Formula, Symmetry, Case, Theory, Calculated band gap [eV]
Cd3Zn3Hg6Se4Te8, No. 5, -, SOGGA, 0.0
Ba5SSe4(100), No. 71, 4.6 Å slab, HSE06, 3.2
Al3In2N5(100), No. 5, 14.6 Å slab, N12, 0.6
In2Ti4Hf2C, No. 139, -, r2SCAN+SOC, 0.0
Ga4Cu4Ca3(100), No. 217, 11.2 Å slab, HISS, 0.0
B5P2AsSb2, Imm2, "(010) surface, 6.8 Å film", HSE06, 0.8
CoFe6(0001), No. 166, 5.7 Å slab, PBEsol+DMFT, 0.0
Ca3Sr7(001), No. 2, 10.2 Å slab, HSE06, 0.0
Sn2RhCo2Sc2, No. 8, -, LDA, 0.0
Fe2Co2Al, R-3m, "(0001) surface, 8.3 Å film", PBEsol+DMFT, 0.0
PtPd2Au, R-3m, "(10-10) surface, 8.0 Å film", HSE06, 0.0
Zn2CdTe3(010), No. 44, 19.7 Å slab, LDA, 1.1